Simulation summary

[r2SCAN meta-GGA] Nb2Cr (I4/mcm): density ρ = 8.010 g cm⁻³, nearest-neighbor distance averaged over all atoms = 2.621 angstrom, lattice parameter a = 6.193 angstrom, c-axis lattice parameter = 5.142 angstrom, mean distance between the chromium site and the 10 closest atoms = 2.632 angstrom